According to r2SCAN+rVV10 with HSE06 band edges, an interstitial carbon atom in ordered GeSe0.25S0.75 (No. 2) (ordered alloy) (remark: a lower state may be missing; a charge may not be stable) has a double acceptor level (−/2−) above Ev of 0.58 eV and a double acceptor level (−/2−) below Ec of 1.04 eV.